Computed values

r²SCAN with HSE06 band edges gives the vanadium self-interstitial in tetragonal scheelite BiVO4 (in the growth environment that most promotes this defect) (remark: further charges may be stable) a defect formation energy at mid-gap of 0.06 eV.
r²SCAN with HSE06 band edges gives iron on the zirconium site (Fe_Zr) in ZrTiO4 (space group P2/c, No. 13) (remark: further charges may be stable) a zero-phonon line (ZPL) for electron capture at q = +3 of 3.19 eV, a dFC (electron capture, initial charge state +3) of 0.68 eV, a mean phonon energy ħω for electron capture at q = +3 of 67 meV, a classical barrier for electron capture by multiphonon emission at a center of charge +3 of 2.31 eV, an Eem (radiative e⁻ capture, initial charge +3) of 2.51 eV and an emission linewidth at room temperature for electron capture by the +3 charge state of 0.54 eV.
r²SCAN+rVV10 gives the 193Ir Mössbauer spectrum of PtIr2Te6 (space group C2/m, No. 12) a quadrupole splitting ΔEQ of Ir of -1.45 mm/s, a principal EFG component Vzz at the Ir site of -9.23 ×10²¹ V/m² and an EFG asymmetry parameter η at the Ir site of 0.31.
r2SCAN predicts that SrScRuO6 (space group P312, No. 149) has a r.m.s. amplitude of thermal vibration of Sr along the c-axis at T = 298 K of 0.084 Å, a u_rms of Sr perpendicular to c at 298 K of 0.111 Å, a r.m.s. amplitude of thermal vibration of Sc along the c-axis at T = 298 K of 0.145 Å, a u_rms of Sc perpendicular to c at 298 K of 0.088 Å, a r.m.s. amplitude of thermal vibration of Ru along the c-axis at T = 298 K of 0.100 Å and a u_rms of Ru perpendicular to c at 298 K of 0.078 Å.
r2SCAN predicts that EuIrSn2 (space group Cmcm, No. 63) has a principal EFG component Vzz at the Ir site of -9.76 ×10²¹ V/m² and an EFG asymmetry parameter η at the Ir site of 0.89.
r2SCAN predicts that La4ZnN2 (space group Cmcm, No. 63) has a principal EFG component Vzz at the Zn site of 3.57 ×10²¹ V/m², an EFG asymmetry parameter η at the Zn site of 0.99, a Zn NQCC (absolute value) of 10.5 MHz and a highest Zn NQR frequency of 2.79 MHz.
r²SCAN+U gives Ni3PdO6 (space group R3, No. 146) a r.m.s. amplitude of thermal vibration of Ni along the c-axis at T = 298 K of 0.060 Å, a u_rms of Ni perpendicular to c at 298 K of 0.057 Å, a r.m.s. amplitude of thermal vibration of Pd along the c-axis at T = 298 K of 0.051 Å, a u_rms of Pd perpendicular to c at 298 K of 0.048 Å, a r.m.s. amplitude of thermal vibration of O along the c-axis at T = 298 K of 0.069 Å and a u_rms of O perpendicular to c at 298 K of 0.065 Å.
r²SCAN with HSE06 band edges gives vanadium on the beryllium site in chalcopyrite BeSiN2 (in the growth environment that most promotes this defect) a formation energy (charge +1, Fermi level at VBM) of -0.69 eV.